formula  symmetry  system  theory  remark  result
dissociation of adsorbed CH3O into adsorbed HCHO and H on the Al/Sc-terminated Al3Sc(111) surface  -  -  RPBE//rev-vdW-DF2  -  activation barrier relative to the adsorbed reactant 1.41 eV
aqueous Si–N hydrolysis of the Si(NH2)3-NHSi(OH)3 cluster model of SiN_x with water as the attacking species  -  3 further explicit waters, in pure water, associative path  ωB97M-V/SMD//B3LYP-D4  this method missed its lab check; probably overstates the barrier, as another protonated group would leave first; ωB97M-V's Si-N barriers are far below those from measured etch rates  gas-phase electronic energy term in the Gibbs free energy barrier ΔG‡ at 25 °C 67.9 kJ/mol; implicit solvation contribution to the free energy barrier at 25 °C 2.7 kJ/mol; contribution of the zero-point energy change to the free energy of activation at 25 °C -11.4 kJ/mol; thermal correction to ΔH‡ at 25 °C (ZPE not included) -6.5 kJ/mol; −TΔ‡S (25 °C) 12.8 kJ/mol
HF adsorbed on bare C54-TiSi2(001)  -  coverage 0.64 per nm², intact  r2SCAN+rVV10  the thin slab distorts; the surface is metastable, as it has a lower form  energy cost of deforming the surface to its adsorbed geometry 0.04 eV; adsorbate deformation energy 0.09 eV; interaction energy between the deformed adsorbate and the deformed surface -0.86 eV; nonlocal dispersion contribution to the adsorption energy -0.09 eV; change in zero-point vibrational energy on adsorption 0.02 eV; highest harmonic vibrational frequency of the adsorbate 2833 cm-1
R3m-phase InGaZnO4 doped on the Zn site at Ge/(Ge + Zn) = 25 at.% (3.1×10²¹ Ge atoms/cm³)  -  crystal with Ga and Zn in separate layers, periodic array of neutral dopants, at the undoped r2SCAN lattice, no spin-orbit coupling  TASK on r2SCAN geometries  not checked against measurements  impurity potential seen by electrons 2.69 eV from EC at a crystal momentum transfer of 1.12 Å⁻¹ (rms matrix element × V_cell) 69 eV Å³
amorphous HfO2 with 6.7 OH per nm²  -  reaction HfCp2Me2 → Hf(C5H5)2Me* + Me* (HfCp2Me2 = bis(cyclopentadienyl)dimethylhafnium), 1.19 nm² cell, gas at 10 Pa  transition-state theory on HSE06-D3(BJ)//r2SCAN+rVV10  r2SCAN+rVV10 missed its lab check on sticking probabilities; a lower path may exist; one patch of a glass that a learned potential made; the product can fall back, so it assumes a further step that takes 1 s; with estimated vibrations  log10(r_net / s⁻¹) per site at 150 °C, competing reactions neglected -5.2; log10(r_net / s⁻¹) per site at 250 °C, competing reactions neglected -4.3; log10(r_net / s⁻¹) per site at 350 °C, competing reactions neglected -6.0; log10(r_net / s⁻¹) per site at 450 °C, competing reactions neglected -7.3
NiSi  Pnma, no. 62  tin substitutional on silicon  PBEsol on r2SCAN geometries  not checked against measurements  defect formation energy of dissolved Sn, chemical potentials fixed by bulk Sn and bulk Si 1.43 eV
amorphous ternary oxide containing indium and gallium in a mole ratio of 1 to 1  -  Ga atom (bonded to 4 O; 2.94 Å from the defect) at interstitial H (charge -1; as a hydroxyl; nearest metals Ga at 2.4 Å, In at 2.6 Å, In at 2.7 Å, Ga at 2.8 Å and Ga at 2.9 Å)  HSE06 on r2SCAN geometries  such values missed their lab check; a learned potential made the glass; the structure isn't a minimum in HSE06; metals trap two of the electrons, and in HSE06 such forms are almost never as stable as charge +1; includes a lasting rearrangement of the glass  C_Q (e²qQ/h) of ⁷¹Ga 16.5 MHz
ferroelectric LiNbO3  R3c  interstitial W  DD-RSH-CAM  -  d_min(W–O), q = +1 2.03 angstrom; d_min(W–O), q = 0 2.09 angstrom
Ru(0001) (clean surface)  -  reaction SiMe2Cl2 → SiC2H6* + Cl* + Cl* (SiMe2Cl2 = dichlorodimethylsilane), 1.01 nm² cell  r2SCAN+rVV10  -  Bader charge of the reacting Si atom at the transition state 2.75 e
clean Si(001)-(2×1) with one top-layer Ge neighbour that is not bonded to the reaction site, at the nearest like site  -  reaction GeH4(g) → GeH3* + H* (dissociative adsorption) at the two atoms of one dimer (bare Si and bare Si), 2.36 nm² cell  transition-state theory on RPBE//r2SCAN+rVV10  r2SCAN+rVV10 missed its lab check on barriers  log10(rate/s⁻¹) per free site from the gas at 1 Torr, 400 °C -0.1; log10(rate/s⁻¹) per free site from the gas at 1 Torr, 600 °C 0.6; log10(rate/s⁻¹) per free site from the gas at 1 Torr, 800 °C 1.1; log10(rate/s⁻¹) per free site from the gas at 1 Torr, 1000 °C 1.5
reactant-side complex (gas-phase protolysis, TaF5 + CH3OH → Ta(CH3O)F4 + HF)  -  singlet  PW6B95-D3(BJ)//ωB97X-D3(BJ)  not checked against measurements  enthalpy minus the summed enthalpies of the isolated reactants, all at 298 K -101.7 kJ/mol
germanium-doped ZrO2 in the polar Pca2_1 phase, Ge on 6.25% of cation sites  -  (111) film at +2% biaxial strain, one quasi-random Zr30Ge2O64 cell, lowest unconstrained path found for polarization reversal in 32 formula units  r2SCAN+rVV10  not checked against measurements; the polar phase is strongly distorted; the path passes a structure below both polar states  ferroelectric switching barrier 1.6 meV per formula unit